[DD-r2SCAN + one-dimensional multiphonon theory with HSE06 coupling] zinc-blende InP, In on the P site, net spin 0 μB at charge +4 and 1 μB at charge +3 (remark: one charge is never the lowest (negative U); the carrier changes its orbital on the way; one vibration describes it poorly; such values missed their lab check badly, and real capture can be far faster): direct multiphonon capture cross-section at 300 K (hole capture at charge +3) = 3.7e-18 cm²
[r2SCAN+rVV10] bare monoclinic HfO2(001), surface Hf atom (bonded to 6 O, and to Cl of the adsorbate; 1.2 Å below the adsorbate-free surface's top heavy atom) beside intact adsorbed TaCl5, coverage 0.95 per nm² (remark: the surface is metastable, as it has a lower form; at best metastable, as a reacted form is lower): shortest bond length Hf-O = 2.00 Å, longest bond length Hf-O = 2.26 Å, bond length Hf-Cl (to the adsorbate) = 2.98 Å
[RPBE//r2SCAN+rVV10] Si(111), with one H on each top Si atom, etch step (*Si)SiBr3 + HBr(g) → *SiH + SiBr4(g) (HBr breaking the last Si-Si back bond; once the site has reacted with 2 HBr), 1.15 nm² cell (remark: r2SCAN+rVV10 missed its lab check on barriers): activation barrier (from the adsorbed state) = 0.79 eV, transition-state energy (relative to the separated reactants) = 0.83 eV, overall barrier (largest rise from any state to a later one, desorption included) = 0.83 eV
[r²SCAN] metal-insulator-metal stack (monoclinic HfO2(001), Ti3AlC(001) electrodes), O atom (bonded to 3 Hf at 2.06 to 2.36 Å and 1 Ti at 2.26 Å; 3.9 Å from the defect's centre; 3.1 Å into the monoclinic HfO2(001) from the electrode's outer plane) at Cl on C's site (0.8 Å into the electrode from the electrode's outer plane) in a stack (remark: one small model of the interface; includes a wider rearrangement of the stack; the stack's own moments are left out): Bader charge of O (ground state) = -1.40 e, gain of electrons on the atom with a core hole (in the bands within about 1 eV of the Fermi level) = -0.01